First-principles data

When BaMnSb (P4/nmm) is calculated with SevenNet-0 (machine-learned potential) (remark: not the ground state; without LO-TO splitting), the highest zone-center phonon frequency is 151 cm-1.

When Ta2Ir (I4/mmm) (+1% uniaxial strain along [001]) is calculated with r2SCAN, the mean transverse strain is -0.384 %.

We ran SCAN on molybdenum cobalt nickel silicide (Mo2CoNi2Si4) (P3m1, no. 156) and found that its density of states within about 0.2 eV of the Fermi level is 0.425 states/eV per atom.

When the Pt-Cu-Ni compound PtCuNi (P3m1, no. 156) is calculated with PBEsol, the volume is 12.6 Å³/atom.

When the Nb-Ru-Ir compound Nb3Ru5Ir4 (Pmmm, no. 47) is calculated with MACE-MPA-0 (machine-learned potential), the lowest optical phonon at the zone centre (negative if imaginary) is 87.80 cm⁻¹.

When iron cobalt gallium silicide (Fe4Co8Ga3Si) (Pm-3m, no. 221) is calculated with MS1, the net magnetic moment is 1.31 μB/atom.

When Heusler VFe2Al is calculated with PBEsol (remark: without LO-TO splitting), the highest zone-center phonon frequency is 390 cm-1.

We ran PET-MAD-S 1.6 (machine-learned potential) on titanium germanide (TiGe3) (Cmcm, no. 63) and found that its bulk modulus is 94 GPa.

We ran mTASK on Ag3NbS3Se (R3m, no. 160) and found that its mean electron effective mass is 1.82 m_e.

We ran PBEsol on barium niobium molybdenum oxide (Ba2NbMoO6) (Fm-3m, no. 225) (remark: not the ground state) and found that its lattice constant a is 8.087 Å, its density is 7.026 g/cm³, its mean distance to the nearest neighbour is 2.187 Å, its shortest distance from Ba to its first shell of neighbours is 2.859 Å and its longest distance from Ba to its first shell of neighbours is 2.859 Å.

We ran HSE06 on the Mg-Pd-Ag compound MgPd2Ag (Fm-3m, no. 225) and found that its volume is 16.0 Å³/atom.

We ran optPBE-vdW on Si5CSn4 (R3m, no. 160) and found that its density of states within about 0.2 eV of the Fermi level is 0.076 states/eV per atom.

We ran HSE12 on Co8BC3 (C2/m, no. 12) (FM state) and found that its calculated band gap is 0.00 eV.

When the V-Co compound VCo7 (P-6m2, no. 187) is calculated with SevenNet-l3i5 (machine-learned potential), the bulk modulus is 161 GPa.

When RbMg4Sb3 (P4/mmm) (+0.5% uniaxial strain along [001]) is calculated with PBE0, the energy relative to the unstrained cell is 0.115 meV/atom and the uniaxial stress, positive in tension is 0.155 GPa.

We ran r2SCANh on SnIBr2 (C2/m, no. 12) (-3% (001) biaxial strain) and found that its calculated smallest direct gap is 3.107 eV.

When 1T-TiTe2 (P-3m1, no. 164) (-3% (11-20) biaxial strain) is calculated with r2SCAN+D3(BJ), the strain normal to the (11-20) plane is 1.400 %.

When GdLa2O4Cl (P4/mmm, no. 123) is calculated with PBEsol+SOC, the net magnetic moment is 0.87 μB/atom.

When RbCo3O6 (C2/m) (+1% biaxial strain in the (010) plane) is calculated with BEEF-vdW, the density of states within about 0.2 eV of the Fermi level is 0.660 states/eV per atom, the spin polarisation near the Fermi level is -92.21 % and the largest spin moment on one atom is 0.533 μB.

When ordered Ta1.5Nb0.5O3 (P-1, no. 2) (-1.2% uniaxial deformation along [100]) is calculated with PBEsol, the volume is 13.4 Å³/atom.

When Ni3Pd2CuSn2 (Pm) is calculated with OFR2, the density of states within about 0.2 eV of the Fermi level is 0.528 states/eV per atom.

When RuInF6 (R-3m) is calculated with HISS (remark: not the ground state), the largest spin moment on one atom is 1.964 μB.

When AgBiSiSe4 (C2) (C2 order) is calculated with r2SCAN (remark: doubtful), the hole mass (harmonic mean over directions) is 0.930 m_e.

When silver samarium sulfide (AgSmS2) (R-3m, no. 166) is calculated with MACE-MPA-0 (machine-learned potential), the lowest optical phonon at the zone centre (negative if imaginary) is 32.39 cm⁻¹.

We ran PBEsol on A15 V3Pt (Pm-3n) (-2% uniaxial strain along [111]) and found that its density of states within about 0.2 eV of the Fermi level is 1.423 states/eV per atom, its energy relative to the unstrained cell is 4.036 meV/atom and its uniaxial stress, positive in tension is -4.761 GPa.

We ran r2SCAN on calcium phosphide (Ca5P8) (C2/m, no. 12) (under biaxial strain of +2% in the (001) plane, other dimensions fixed) and found that its hole mass (harmonic mean over directions) is 0.740 m_e, its energy relative to the unstrained cell is 7.331 meV/atom and its mean in-plane stress, positive in tension is 2.583 GPa.

We ran PBEsol on Ti7AlN2 (Fm-3m) and found that its lowest optical phonon at the zone centre (negative if imaginary) is 97.45 cm⁻¹.

When cubic LaTiO3 (Pm-3m) (at 8 GPa) is calculated with mBEEF, the density of states within about 0.2 eV of the Fermi level is 0.412 states/eV per atom.

We ran RS-DDH on lead sulfide (PbS) (Cmcm, no. 63) (remark: doubtful) and found that its extinction coefficient at 589 nm is 0.440.

When Ga3AlBSb5 (R3m, no. 160) (under biaxial strain of +3% in the (0001) plane, other dimensions fixed) is calculated with HSE06, the calculated band gap is 0.00 eV.

We ran OFR2 on L1₂-ordered Pt3Ag and found that its formation energy is 0.01 eV/atom.

We ran LDA on Li3ClI2 (Imm2, no. 44) and found that its calculated smallest direct gap is 3.968 eV.